Simulation summary

With r2SCAN+rVV10, we obtain for a (010) slab of nisbite (nickel diantimonide) (12.5 Å thin film) a surface energy of 1.1 J/m².
With GGA-PBEsol, we obtain for a (001)-oriented thorium digermanide surface in Cmcm, no. 63 (7.9 Å thin film) a surface energy of 1.1 J/m².
Calculations on the point defect I_Se in gray selenium (substitution level 1/27) with r2SCAN+D3(BJ) yield an energy of substitution of 0.8 eV.
With PET-OMAD-S (machine-learned potential), we obtain for the zirconium titanium carbide ZrTiC2 in Pmmn, no. 59 a lowest ω_opt(Γ) (< 0 if imaginary) of 196.0 cm^-1.
With GGA-PBEsol, we obtain for a (010) film of W2GeSi3 (about 12 Å thick ({110} on the underlying tetragonal axes), with Pd for the outermost Ge) a vacuum work function of 4.8 eV.
With PBE+D3(BJ), we obtain for the neutral point defect W_i in W2S3Se in P3m1, no. 156 (biaxial ε∥ = +1% on (0001), 24 atoms/cell) (remark: doubtful: the cells may differ in a second way, such as a distortion that only some of them made, so their differences needn't come from the stated change) a largest displacement of a host atom of 1.015 Å.
With GGA-PBEsol, we obtain for the hafnium niobium molybdenum nitride Hf2NbMoN4 in P-6m2, no. 187 a density of states within about 0.4 eV of the Fermi energy of 0.424 states/eV per atom.
Calculations on a (010) slab of platinum nickel silicide PtNiSi2 in Pmc2_1, no. 26 (17.3 Å thin film) with GGA-PBEsol yield a vacuum work function of 4.8 eV.
With SevenNet-0 (machine-learned potential), we obtain for InGaAsSb in Pm, no. 6 a ΔHf of -0.2 eV per atom.
Calculations on the neutral point defect V_Te in CdI2-type nickel ditelluride (periodic cell with 27 atoms) with PBE+D3(BJ) yield a density of states within about 0.4 eV of the Fermi energy of 0.565 states/eV per atom.
Calculations on a (010) slab of magnesium tin oxide MgSn2O3 in P2_1/m, no. 11 (8.0 Å thin film) with LDA yield an IP of 4.9 eV.
Calculations on the titanium tantalum nitride TiTaN2 in P-3m1, no. 164 with AM05 yield a density of states within about 0.4 eV of the Fermi energy of 0.542 states/eV per atom.
Calculations on a (100) slab of TiW intermetallic in Cmmm, no. 65 (9.4 Å thin film) with GGA-PBEsol yield a calculated E_gap of 0.0 eV.
Calculations on a neutral V vacancy in rutile VO2 in P42/mnm (24-atom cell, O-rich) with GGA-PBEsol yield a defect formation energy of -2.6 eV.
Calculations on a (111)-oriented film of LiZn intermetallic (thickness ~14 Å, Ga replacing the outermost Zn atoms) with GGA-PBEsol yield an average distance from each atom to its closest neighbor of 2.580 Å, a z_max − z_min of the atomic positions of 12.82 Å and a minimum distance d_min from a substitution site to any atom in the rest of the slab of 2.558 Å.
With GGA-PBE, we obtain for a (100) slab of silver cobalt gallium oxide AgCoGaO3 in Pmn2_1, no. 31 (4.0 Å thin film) a surface energy of 0.4 J/m².
Calculations on Na3LiInVO6 in P1, no. 1 with GGA-PBEsol yield a calculated E_gap of 2.6 eV.
With r2SCAN+D3(BJ)-ATM, we obtain for a (110) slab of lanthanum iridium phosphide LaIrP in I4_1md, no. 109 (5.8 Å thin film) a density of states within about 0.2 eV of the Fermi energy of 0.412 states/eV per atom.
Calculations on Ag9GaSn2 intermetallic in P-3m1, no. 164 with LDA yield a density of states within about 0.4 eV of the Fermi energy of 0.318 states/eV per atom.
Calculations on the neutral point defect V_Tl in nickel thallium sulfide Ni2TlS2 in I4/mmm, no. 139 (25-atom supercell, elemental reference states) with r²SCAN yield a defect formation energy of 0.5 eV.
Calculations on the neutral point defect Pt_Si (next to 6 Ni, 2 Pd and 1 Pt) in platinum palladium nickel silicide PtPd2Ni3Si3 in Amm2, no. 38 (36-atom supercell, elemental reference states) with r²SCAN (remark: doubtful: it includes the strain energy of another functional's geometry) yield a defect formation energy of 4.1 eV.
Calculations on a sheet of LiInBr2I2 in P2/m (2 layers) with HSE06@PBE (remark: doubtful: the step to a band edge, which was taken from another method's bands, may not hold here) yield a calculated E_gap of 2.3 eV.
With GGA-PBE, we obtain for a (11-20) slab of strontium copper phosphide SrCuP in P6_3/mmc, no. 194 (6.2 Å thin film) an electron affinity χ of 3.3 eV.
With GGA-PBEsol, we obtain for a (001)-oriented film of cesium chloride (ca. 14 Å thick) a calculated E_gap of 4.7 eV.